r2SCAN+rVV10 predicts that CsMoI4 in C2/m has a total magnetic moment per atom of 0.50 μB/atom.
DFT (r2SCAN) gives CsKSn2F6 in Fm-3m a formation energy from the elements of -2.53 eV per atom.